Computed values

According to optB88-vdW//r2SCAN+rVV10, the reaction Ge-H* + MoO2Cl2 → Ge-Cl* + MoHO2Cl on 2×1-reconstructed Ge(100) with both atoms of each dimer terminated by one H apiece (1.28 nm² cell) (remark: not checked against measurements) has a reaction energy to the adsorbed products, relative to the separated reactants of 0.06 eV, an E(separated products) − E(separated reactants) of 0.58 eV and an energy required to desorb the gaseous product of 0.52 eV. According to r2SCAN+rVV10, MoCl5 adsorbed on a full inhibitor layer of 1,2-ethanedithiol (bound by ethanedithiol → C2H5S2* + ½ H2; 3.4 per nm²), less one molecule per cell, on bare W(110) (1.48 nm² cell) (remark: not checked against measurements; the inhibitors move aside, over an unknown barrier) has a molecular ΔE_ads (negative for binding) of -5.71 eV. At the transition-state theory on r2SCAN+rVV10 level, the reaction [C2H5O]* + Ru(EtCp)(dmpd) → dmpd* + [C2H5O]Ru(EtCp) (Ru(EtCp)(dmpd) = (2,4-dimethylpentadienyl)(ethylcyclopentadienyl)ruthenium) at a full inhibitor layer of ethanol (bound by EtOH → C2H5O* + ½ H2; 5.7 per nm²) on clean ruthenium (0001) surface (1.57 nm² cell, gas at 10 Pa) (remark: not checked against measurements; a higher saddle may lie on the way; an inhibitor lifts off the surface, over an unknown barrier; from a constrained structure, not a true saddle; the separated products may be too high; with estimated vibrations) shows a log10 of the net rate per site in s⁻¹ at 150 °C, for this reaction in the absence of competing ones of -35.7, a log10 of the net rate per site in s⁻¹ at 250 °C, for this reaction in the absence of competing ones of -28.5 and a log10 of the net rate per site in s⁻¹ at 350 °C, for this reaction in the absence of competing ones of -23.5. At the rev-vdW-DF2//r2SCAN+rVV10 level, the reaction MoCl5 → MoCl5* (between the inhibitors) at a full inhibitor layer of 1,2-ethanedithiol (bound by ethanedithiol → C2H5S2* + ½ H2; 3.4 per nm²) on pristine TiN(100) (1.78 nm² cell) (remark: not checked against measurements; its electronic state is in doubt; the adsorbed precursor is ionized, so this holds only at about one per cell; the inhibitors move aside, over an unknown barrier; the reference layer relaxed to a lower form; the top may be a constrained point on the way into the layer) shows a transition-state energy relative to the adsorbed state of 0.45 eV. According to transition-state theory on r2SCAN+rVV10, the reaction C8H11O2Si* + H2O → C8H12O3Si + H* at a full inhibitor layer of trimethoxy(phenyl)silane (bound by SiPh(OMe)3 + H* → SiC8H11O2* + CH4O; 2.1 per nm²) on a-SiO2 (4.1 OH/nm²) (1.45 nm² cell, gas at 10 Pa) (remark: this method missed its lab check on layers' densities and losses; a higher saddle may lie on the way; one patch of a glass that a learned potential made; the slab has a lower form) has a log10 of the net rate per site in s⁻¹ at 150 °C, for this reaction in the absence of competing ones of -10.7, a log10 of the net rate per site in s⁻¹ at 250 °C, for this reaction in the absence of competing ones of -8.7, a log10 of the net rate per site in s⁻¹ at 350 °C, for this reaction in the absence of competing ones of -7.3 and a log10 of the net rate per site in s⁻¹ at 450 °C, for this reaction in the absence of competing ones of -6.2. At the transition-state theory on ωB97M-V//r2SCAN+rVV10 level, methoxo(methyl)bis(methylcyclopentadienyl)hafnium adsorbed on a-InGaZnO4 (6.9 OH/nm²) (1.16 nm² cell, gas at 10 Pa) (remark: not checked against measurements; one patch of a glass that a learned potential made; the slab has a lower form) shows a log10 of the equilibrium fractional coverage by the intact molecule at 250 °C, ignoring reactions of -3.2. At the transition-state theory on r2SCAN+rVV10 level, the reaction N-[C6H12BO2]* + HfCl4 → N-HfCl3* + [C6H12BO2]Cl at a full inhibitor layer of pinacolborane (bound by HBpin + H* → BC6H12O2* + H2; 1.7 per nm²) on a-Si3N4 with 4.3 NH2/nm² and 4.3 NH/nm² (1.16 nm² cell, gas at 10 Pa) (remark: not checked against measurements; an unconfirmed saddle; its edge-sharing tetrahedra may be unusually reactive; one patch of a glass that a learned potential made; the slab has a lower form; with estimated vibrations) shows a log10 of the prefactor of the reaction from the adsorbed state in s⁻¹ at 250 °C of 13.1 and a decadic logarithm of the rate coefficient in s⁻¹ for reaction out of the adsorbed state at 250 °C of -3.8. At the optB88-vdW//r2SCAN+rVV10 level, trichloro(cyclopentadienyl)hafnium adsorbed on a full inhibitor layer of acetic acid (bound by AcOH → C2H3O2* + ½ H2; 6.7 per nm²), less one molecule per cell, on clean copper (111) surface (1.48 nm² cell) (remark: not checked against measurements; the adsorbed precursor has a lower state, perhaps behind a barrier) shows a molecular ΔE_ads (negative for binding) of -0.63 eV. According to transition-state theory on rev-vdW-DF2//r2SCAN+rVV10, the reaction Hf(NEtMe)4 → HfC12H32N4(H)* (in which the surface's O-H bond parts, with what it took from the surface in brackets; Hf(NEtMe)4 = tetrakis(ethylmethylamido)hafnium) on a-HfO2 (6.7 OH/nm²) (1.19 nm² cell, gas at 10 Pa) (remark: this method missed its lab check on sticking probabilities; crowded by its periodic images; includes a rearrangement of the surface; one patch of a glass that a learned potential made; with estimated vibrations) has a decadic logarithm of the rate coefficient in s⁻¹ for reaction out of the adsorbed state at 250 °C of 7.4. According to optB88-vdW//r2SCAN+rVV10, the reaction MoCl5 → MoCl4* + Cl* at a full inhibitor layer of (dimethylamino)trimethylsilane (bound by SiMe3(NMe2) → SiC5H14N* + H*; 2.7 per nm²), less one molecule per cell, on clean CoSi2(111) terminated by a Si-Co-Si trilayer (1.10 nm² cell) (remark: not checked against measurements) has a reaction energy to the adsorbed products, relative to the separated reactants of -2.33 eV. At the transition-state theory on optB88-vdW//r2SCAN+rVV10 level, the reaction HfCp(NMe2)3 → C11H22HfN3* + H* (by C-H scission; HfCp(NMe2)3 = (cyclopentadienyl)tris(dimethylamido)hafnium) on bare Pt(111) (1.07 nm² cell, gas at 10 Pa) (remark: r2SCAN+rVV10 missed its lab check on sticking probabilities; its electronic state is in doubt; with estimated vibrations) shows a log10 of the net rate per site in s⁻¹ at 150 °C, for this reaction in the absence of competing ones of 3.2, a log10 of the net rate per site in s⁻¹ at 250 °C, for this reaction in the absence of competing ones of 4.1, a log10 of the net rate per site in s⁻¹ at 350 °C, for this reaction in the absence of competing ones of 4.0 and a log10 of the net rate per site in s⁻¹ at 450 °C, for this reaction in the absence of competing ones of 4.0. At the transition-state theory on optB88-vdW//r2SCAN+rVV10 level, the reaction Mo(PhEt)2 → C16H19Mo* + H* (by C-H scission, on the surface's metal atoms; Mo(PhEt)2 = bis(ethylbenzene)molybdenum) on uncovered cubic TaN(100) in a distorted form (1.54 nm² cell, gas at 10 Pa) (remark: r2SCAN+rVV10 missed its lab check on sticking probabilities; a higher saddle may lie on the way; a structure isn't fully relaxed; its electronic state is in doubt; the adsorbed molecule has a nearly broken bond; the ideal slab's distortion is peculiar to this cell) shows a log10 of the net rate per site in s⁻¹ at 150 °C, for this reaction in the absence of competing ones of 4.2, a log10 of the net rate per site in s⁻¹ at 250 °C, for this reaction in the absence of competing ones of 4.1, a log10 of the net rate per site in s⁻¹ at 350 °C, for this reaction in the absence of competing ones of 4.1 and a log10 of the net rate per site in s⁻¹ at 450 °C, for this reaction in the absence of competing ones of 4.0. At the transition-state theory on rev-vdW-DF2//r2SCAN+rVV10 (no better than guessing on published processes) level, the initial uptake of bis(cyclopentadienyl)dihydridomolybdenum with no inhibitor on bare Mo(110) versus amorphous Ta2O5 with 4.7 OH per nm² (precursor at 10 Pa) (remark: this method missed its lab check on sticking probabilities; first steps on ideal surfaces, not a film's selectivity; one patch of a glass that a learned potential made; the slab has a lower form; this approach missed its lab check on selectivity; uptake on Mo(110) may be too high; uptake on Ta2O5 may be too low) shows a log10(R_Mo(110)/R_Ta2O5) for uptake at 150 °C of 7.8, a log10(R_Mo(110)/R_Ta2O5) for uptake at 250 °C of 7.3 and a log10(R_Mo(110)/R_Ta2O5) for uptake at 350 °C of 6.9. According to transition-state theory on r2SCAN+rVV10, the reaction O-H* + Hf(NMe2)4 → O-Hf(NMe2)3* + HNMe2 (Hf(NMe2)4 = tetrakis(dimethylamido)hafnium) at a full inhibitor layer of 3-hexyne (bound by hexyne + H* → C6H11*; 2.8 per nm²), less one molecule per cell, on model of the native oxide film on cobalt, wurtzite CoO(0001) with bridging OH at a surface density of 5.7 nm⁻² (1.40 nm² cell, gas at 10 Pa) (remark: not checked against measurements; from a constrained structure, not a true saddle; the separated products may be too high; the top may be a constrained point on the way into the layer; with estimated vibrations) has a log10 of the net rate per site in s⁻¹ at 150 °C, for this reaction in the absence of competing ones of 0.5, a log10 of the net rate per site in s⁻¹ at 250 °C, for this reaction in the absence of competing ones of -0.2 and a log10 of the net rate per site in s⁻¹ at 350 °C, for this reaction in the absence of competing ones of -0.7. According to transition-state theory on optB88-vdW//r2SCAN+rVV10, the reaction MoOCl4 → MoOCl4 (which only trades Cl with the surface, and is left with no bond to it) on 2×1-reconstructed Si(100) with both atoms of each dimer terminated by one Cl apiece (1.18 nm² cell, gas at 10 Pa) (remark: r2SCAN+rVV10 missed its lab check on sticking probabilities; a product has no bond to the surface, and might desorb; the product can fall back, so it assumes a further step that takes 1 s; the saddle covers only part of the step) has a log10 of the net rate per site in s⁻¹ at 150 °C, for this reaction in the absence of competing ones of -8.8, a log10 of the net rate per site in s⁻¹ at 250 °C, for this reaction in the absence of competing ones of -9.5, a log10 of the net rate per site in s⁻¹ at 350 °C, for this reaction in the absence of competing ones of -10.0 and a log10 of the net rate per site in s⁻¹ at 450 °C, for this reaction in the absence of competing ones of -10.3. According to rev-vdW-DF2//r2SCAN+rVV10, the reaction BuSH → SH* + C4H9* (BuSH = butanethiol) on pristine NiAl(110) (0.92 nm² cell) (remark: r2SCAN+rVV10 missed its lab check on barriers) has a transition-state energy relative to the adsorbed state of 1.06 eV and an energy of the transition state with respect to the separated reactants of 0.23 eV. According to transition-state theory on rev-vdW-DF2//r2SCAN+rVV10, the reaction HfCl4 → HfCl3* + Cl* at a full inhibitor layer of aniline (bound by aniline → aniline*; 1.3 per nm²), less one molecule per cell, on clean iridium (111) surface (1.59 nm² cell, gas at 10 Pa) (remark: not checked against measurements; with estimated vibrations) has an Arrhenius Ea of the reaction from the adsorbed state at 250 °C of 0.53 eV, a decadic logarithm of the rate coefficient in s⁻¹ for reaction out of the adsorbed state at 250 °C of 8.0, a base-10 logarithm of the reverse rate coefficient in s⁻¹ at 250 °C of 10.4 and a log10 of the forward rate per site in s⁻¹ at 250 °C, ignoring the reverse reaction of 4.1.